Computed values

When 4H-SiC (P63mc) with Ga on 2.08% of the C sites (1.0×10²¹ cm⁻³) (periodic array of neutral dopants, site beside 4 Si (hexagonal), at the undoped r2SCAN lattice, site symmetry 3m, no spin-orbit coupling) is calculated with r2SCAN (remark: not checked against measurements; another form is close in energy, and other methods may prefer it; the valence band edge is ill-defined), the calculated mean energy of the majority-spin Ga p level in the gap (above the valence band edge) is 0.66 eV, the calculated bottom of the majority-spin Ga p level in the gap (above the valence band edge) is 0.57 eV, the calculated top of the majority-spin Ga p level in the gap (above the valence band edge) is 0.77 eV, the occupancy of the majority-spin Ga p level in the band gap is 100 % and the share on Ga of the majority-spin Ga p level in the gap is 29 %.
When Ga-doped 3C-SiC (F-43m) with 6.25% of the C sites substituted (3.0×10²¹ cm⁻³) (periodic array of neutral dopants, at the undoped r2SCAN lattice, no spin-orbit coupling) is calculated with TASK on r²SCAN geometries (remark: not checked against measurements; its carriers are neither clearly free nor bound; the valence band edge is ill-defined), the calculated mean energy of the majority-spin Ga p level in the gap (above the valence band edge) is 0.94 eV, the calculated bottom of the majority-spin Ga p level in the gap (above the valence band edge) is 0.50 eV, the calculated top of the majority-spin Ga p level in the gap (above the valence band edge) is 1.37 eV, the occupancy of the majority-spin Ga p level in the band gap is 87 % and the share on Ga of the majority-spin Ga p level in the gap is 32 %.